SOGGA run on LuHfPd2 (Pm) finished: density of states within about 0.4 eV of the Fermi level = 0.596 states/eV per atom, energy of mixing from LuPd and HfPd in the Cmcm structure = 21.84 meV/atom
DFT (PBEsol) run on zirconium tungsten silicide (ZrWSi) (#62) finished: density of states within about 0.4 eV of the Fermi level = 0.414 states/eV per atom, shear modulus (Hill average) = 113.0 GPa, Young's modulus (Hill average) = 285.8 GPa, Poisson's ratio (Hill average) = 0.265, longitudinal speed of sound in a polycrystal = 5.899 km/s, transverse speed of sound in a polycrystal = 3.337 km/s
r2SCAN+SOC run on Sr2IrPtC2 (Pmmm) finished: density of states within about 0.4 eV of the Fermi level = 0.381 states/eV per atom
r2SCAN+D3(BJ) run on titanium indium oxide (Ti3InO) (#221) finished: density of states within about 0.4 eV of the Fermi level = 0.793 states/eV per atom, spin polarisation near the Fermi level = 19.52 %, largest spin moment on one atom = 0.653 μB